Simulation summary

According to RPBE//r2SCAN+rVV10, the reaction Mg* + Cl* + NH3(g) → Mg(NH2)* + HCl(g) at a top Mg atom (originally bonded to 5 Cl) on MgCl2(10-14) surface (1.56 nm^2 surface supercell) (remark: not checked against measurements) has a ligand-uptake reaction energy of 0.91 eV.

According to LAK on r2SCAN geometries, an O atom (bonded to 1 In, 1 Ga and 2 Zn; 3.77 Å from the defect) at interstitial H (charge -1; as a hydroxyl; nearest metals Zn at 2.4 Å, Ga at 2.5 Å, Zn at 2.6 Å, Ga at 2.7 Å and Zn at 2.7 Å) in amorphous oxide with a metal composition of In:Ga:Zn = 1:2:1 (remark: such values missed their lab check; a learned potential made the glass; it may ionize in a larger cell; metals trap two of the electrons, and in HSE06 such forms are almost never as stable as charge +1) has a nuclear quadrupole coupling constant C_Q of ¹⁷O of -2.21 MHz.